Calculated properties

CsPO3 (Pnma)
functional: DFT (r2SCAN)
remark: has imaginary modes; without LO-TO splitting
highest-frequency Γ mode without LO–TO splitting: 1255 cm^-1

calcium magnesium germanide (CaMgGe) (Pnma), T = 600 K
functional: DFT (r2SCAN)
lattice thermal conductivity: 2.3 W m⁻¹ K⁻¹
lattice thermal conductivity without isotope scattering: 2.3 W m⁻¹ K⁻¹
polycrystalline lattice thermal conductivity (100 nm grain size): 1.9 W m⁻¹ K⁻¹
lattice thermal diffusivity αL: 1.3 mm²/s
constant-volume heat capacity: 1.76 MJ/(m³ K)
anharmonic phonon line width in % of frequency (heat-capacity-weighted average): 2.6

sodium barium lead oxide (Na2BaPbO4) (I-42m)
functional: DFT (r2SCAN)
remark: without LO-TO splitting
highest-frequency Γ mode without LO–TO splitting: 554 cm^-1

Sr4Zr4O11 (Pm)
functional: DFT (r2SCAN)
mean atomic volume: 14.7 Å³ per atom